Simulation summary

1. SiH3(NEt2) adsorbed on Si(100)-(2×1), with one H on each dimer atom, coverage 0.85 per nm², intact: r2SCAN+rVV10 shortest non-bonded adsorbate Si to surface H distance 3.03 angstrom, largest Si-H bond length change upon adsorption 0.017 angstrom
2. SiF4 on the α-cristobalite SiO2(101) facet with 4.9 Si–CH3 moieties per nm², 0.61 intact molecules per nm²: r2SCAN+rVV10 shortest non-bonded adsorbate Si to surface H distance 3.03 angstrom, largest Si-F bond length change upon adsorption 0.002 angstrom